DFT results

With transition-state theory on r2SCAN+rVV10, we obtain for the reaction APTES → Si(OEt)2(C3H8N)* + OEt* (APTES = (3-aminopropyl)triethoxysilane) on clean TiN(100) surface (1.16 nm² supercell, gas pressure 10 Pa) (remark: this method missed its lab check on sticking probabilities; crowded by its periodic images; the product can fall back, so it assumes a further step that takes 1 s; the product is barely a minimum) a log10 of the net rate per site in s⁻¹, ignoring competing reactions (150 °C) of -7.6, a log10 of the net rate per site in s⁻¹, ignoring competing reactions (250 °C) of -5.7, a log10 of the net rate per site in s⁻¹, ignoring competing reactions (350 °C) of -4.4 and a log10 of the net rate per site in s⁻¹, ignoring competing reactions (450 °C) of -3.4.
Calculations on the reaction Ru(CH2CHCHCH2)(PhEt)(g) + 12 NH3(g) → Ru(s) + 12 HCN(g) + 20 H2(g) (PhEt: ethylbenzene) with CCSD(T) with measured sublimation enthalpies yield a reaction enthalpy at 298 K of 20.02 eV.
Calculations on self-trapped holes (a peroxide at charge +2) in amorphous In-Ga-Zn oxide (In:Ga:Zn = 10:1:1) (mean over sites at the top of the valence band) with HSE06 (relaxed in HSE06) (remark: a learned potential made the glass; not checked against measurements, and a related check on crystals missed) yield an effective correlation energy U of -0.76 eV.
With RPBE on rescaled r2SCAN geometries, we obtain for a substrate-free layer, 0.76 nm thick, parallel to the (110) plane of cubic Cu (copper) (space group Fm3̄m, No. 225) (6-atomic-layer slab, ordered N adsorption on the top side at a coverage of 5.5 × 10¹⁴ atoms/cm², conduction along [001] at 300 K) (remark: not checked against measurements) a ballistic conductance per width (Fermi level shifted by -0.2 eV) of 5.89 G₀/nm, a ballistic conductance per width (Fermi level shifted by -0.1 eV) of 5.59 G₀/nm, a ballistic conductance per width (Fermi level shifted by +0.1 eV) of 5.16 G₀/nm and a ballistic conductance per width (Fermi level shifted by +0.2 eV) of 5.81 G₀/nm.
With HSE06 at r2SCAN's lattice, we obtain for the C–C complex (C_Si–Cᵢ) in diamond cubic silicon (0 charge state, point group D2d) (remark: the ground state's spin is unsure) a bond length C-C (at the defect, 64-site cell, one k-point) of 1.425 Å.
Calculations on an O atom (bonded to 3 Zr at 2.03 to 2.12 Å; 5.6 Å into the amorphous Hf0.5Zr0.5O2 from the interface) in a stack of a-Hf₀.₅Zr₀.₅O₂/a-SiO₂ stack with PBEsol ΔSCF on HSE06 geometries (remark: atoms' shifts narrowly missed their lab check; one small model of the interface) yield a core-level O 1s binding-energy shift (relative to the mean line inside the amorphous Hf0.5Zr0.5O2) of -0.37 eV, an initial-state part of the O 1s shift (relative to the mean line inside the amorphous Hf0.5Zr0.5O2) of -0.32 eV and a final-state (screening) part of the O 1s shift (relative to the mean line inside the amorphous Hf0.5Zr0.5O2) of -0.05 eV.
Calculations on the recoil ejection of HfF from the surface of initially bare monoclinic HfO2(-111), then modified (O replaced by 2 F: 0.8 per nm²) (kick along the outward normal to the group HfF as a whole with ligands that it shared with its neighbours, which has 5 Hf-O, 1 Hf-F and 1 F-Hf bonds to the surface and whose Hf lies 1.23 Å below the highest atom, 1.31 nm² cell at 0 K) with r2SCAN molecular dynamics (remark: not checked against measurements; may be off, as the trajectory didn't conserve energy well) yield an outward kinetic energy left to the HfF2O once it has escaped (estimated after a recoil of 19.28 eV) of 0.63 eV.
Calculations on an O atom (of a hydroxyl; neighbours Zn at 1.91 Å (which has 3 O), In at 2.11 Å (6 O), Zn at 2.40 Å (5 O); H at 0.998 Å; 1.0 Å from the defect) at interstitial H (charge -1; as a hydroxyl; nearest metals Zn at 2.2 Å, Zn at 2.4 Å, In at 2.8 Å, Ga at 2.9 Å and Zn at 3.1 Å) in amorphous-phase InGaZnO₄ with DFT-r2SCAN (remark: not checked against measurements; a learned potential made the glass; metals trap two of the electrons, and in HSE06 such forms are almost never as stable as charge +1; includes a lasting rearrangement of the glass; without the cell's charged background, about 0.2 eV higher per unit of positive charge; with the core hole its sign may differ) yield an initial-state O 1s binding-energy shift (relative to its element's mean in the defect-free film) of 0.23 eV and an initial-state O 1s binding-energy shift (relative to the same atom without the defect) of 1.25 eV.
Calculations on a free-standing (100) film of 6 cation layers cut from antipolar orthorhombic (Pbca) ZrO2 (indexed on a 10.1 × 5.3 × 5.1 Å cell, with 2 × (O replaced by NH) on each face per 27 Å² cell) with r2SCAN+rVV10 (remark: not checked against measurements) yield a surface stress along the cell's 5.08 Å edge (positive if tensile) of -5.62 N/m, a surface stress perpendicular to the cell's 5.08 Å edge (positive if tensile) of -1.19 N/m and a magnitude of the shear surface stress along the cell's 5.08 Å edge of 0.00 N/m.
Calculations on a Cl atom (in Cl3MoO; bonded to Mo) of reacted MoOCl4 (split into Cl3MoO (on Ni and Si) and Cl (on Si)) on bare, unpassivated NiSi(010) (space group No. 62, Pnma setting, b shortest) (θ = 0.89 nm⁻²) with r2SCAN on r2SCAN+rVV10 geometries (remark: the thin slab distorts; the surface is metastable, as it has a lower form; other products may be lower) yield a Bader charge of Cl (ground state) of -0.46 e, a Bader charge of Cl (with the core hole, counting its charge) of 0.03 e and an adsorbate's gain of Bader electrons with the core hole (which overstates the charge transfer) of 0.83.
Calculations on the Al–N complex (Al_Ga–Nᵢ) in alpha-gallium nitride (charge -1, C1 symmetry, local vibrational mode: the 5th highest of 8, in a phonon gap) with DFT-r2SCAN yield a share of the mode's kinetic energy (on an N 1.49 Å from the defect's N) of 0.24, a share of the mode's kinetic energy (on the defect's Al) of 0.19, a share of the mode's kinetic energy (on the defect's N) of 0.16, a share of the mode's kinetic energy (on a nearby Ga, the higher in share of 2 such) of 0.09, a share of the mode's kinetic energy (on a nearby Ga, the lower in share of 2 such) of 0.07 and a share of the mode's kinetic energy (on an N 1.93 Å from the defect's Al, the higher in share of 2 such) of 0.04.
Calculations on SiHI₂ on Si-terminated tetragonal MoSi₂(112) with 12.1 preadsorbed O atoms per nm² (lateral cell area: 1.24 nm²) with r2SCAN+rVV10//rev-vdW-DF2 (remark: the same calculation in rev-vdW-DF2 missed its lab check on clean surfaces; the surface itself rearranges; an adsorbed state may be short-lived; the layer has a lower arrangement that the search missed; may include a further rebuilding of the surface) yield a change in adsorption energy from the clean surface (positive if weaker) of 0.64 eV.
With binary-encounter-Bethe (BEB) theory on Hartree-Fock orbitals with an ωB97M-V threshold, we obtain for gaseous CF3OCF3 (name: bis(trifluoromethyl) ether) (remark: not checked against measurements) an electron energy at the peak of the ionization cross section of 130 eV.
Calculations on one impact of a neutral 15 eV He atom on adsorbate-free W(100) (incidence ⊥ surface, two top-layer W atoms 1.65 and 1.80 Å off the incident axis, slab T = 0 K, depth from the top host atom (+ below, − above)) with r2SCAN molecular dynamics (remark: one trajectory, not a mean) yield a distance from the projectile to its nearest atom (at 16.2 fs) of 1.17 Å, a distance from the projectile to its nearest atom (at 18.8 fs) of 1.50 Å, a distance from the projectile to its nearest atom (at 25.7 fs) of 1.78 Å, a distance from the projectile to its nearest atom (at 28.4 fs) of 2.26 Å, a distance from the projectile to its nearest atom (at 31.1 fs) of 2.69 Å and a distance from the projectile to its nearest atom (at 36.2 fs) of 3.75 Å.
Calculations on the dissociation of adsorbed BO into adsorbed B and O on Si-terminated NiSi₂(111) with r2SCAN+rVV10//rev-vdW-DF2 (remark: the same calculation in rev-vdW-DF2 missed its lab check) yield an activation barrier from the adsorbed reactant of 2.32 eV.
With ωB97M-V/C-PCM//B3LYP-D4, we obtain for aqueous Si–Si hydrolysis of the silicon model cluster SiH₂(OH)–SiH₂SiH₃ (model with 3 extra explicit waters, reacting directly in pure water without forming an adduct) (remark: this method missed its lab check) a Gibbs energy of the reactant complex relative to the separated reactants (25 °C) of 16.1 kJ/mol, a Gibbs energy of the first transition state relative to the separated reactants (Si-O forms, Si-Si breaks and H transfer, 25 °C) of 102.3 kJ/mol, a Gibbs energy of the intermediate relative to the separated reactants (with the bond broken and a new group on the center, 25 °C) of 79.5 kJ/mol, a Gibbs energy of the second transition state relative to the separated reactants (2 H transfers, 25 °C) of 82.5 kJ/mol and a Gibbs energy of the product complex relative to the separated reactants (25 °C) of -86.1 kJ/mol.